Q: What does r²SCAN give for Nb$_{2}$KRbO$_{6}$ in I4mm, no. 107 (remark: doubtful: the cell and its end members may not have kept one structure)?
A: The mixing energy relative to KNbO$_{3}$ and RbNbO$_{3}$ in the P4mm structure is 9.008 meV atom⁻¹.

Q: What does HSE06 give for AgMgCl$_{3}$ in P$\bar{3}$1m, no. 162?
A: The theoretical band gap E$_{g}$ is 4.64 eV.